Computed values

Task: estimate the r²SCAN, from the optical spectrum result for LiAl5 [Cmcm].
Answer: plasma frequency ωp of the free electrons 7.66 eV

Task: estimate the r²SCAN, from the optical spectrum result for La2NiTe6 [Amm2] (wavelength: 633, thickness: 10).
Answer: plasma frequency ωp of the free electrons 4.09 eV

Task: estimate the r²SCAN, from the optical spectrum result for MgNbN2 [I4_1/amd].
Answer: plasma frequency ωp of the free electrons 5.27 eV

Task: estimate the r²SCAN, from the optical spectrum result for Ti7Si4N13 [R-3m].
Answer: plasma frequency ωp of the free electrons 3.28 eV

Task: estimate the r²SCAN+rVV10, from the optical spectrum result for Sr6Nb7O21 [R-3].
Answer: plasma frequency ωp of the free electrons 3.81 eV

Task: estimate the r²SCAN, from the optical spectrum result for Li3SnGe2 [Cmcm].
Answer: plasma frequency ωp of the free electrons 5.94 eV

Q: What does r²SCAN+D4, from the optical spectrum give for Y2Hg9Ge4F24 [P-1]?
A: The plasma frequency ωp of the free electrons is 4.30 eV.

Q: What does r²SCAN, from the optical spectrum give for NH4Ga4F12 [P3m1] (wavelength: 633, thickness: 10)?
A: The plasma frequency ωp of the free electrons is 2.21 eV.